DFT results

Crystal	Case	Method	Remark	Number of delocalised holes introduced per dopant
GaSb (F-43m) with C on 6.25% of the Sb sites (1.1×10²¹ cm⁻³)	periodic array of neutral dopants, at the undoped r2SCAN+rVV10 lattice, no spin-orbit coupling	r2SCAN meta-GGA	not checked against measurements	1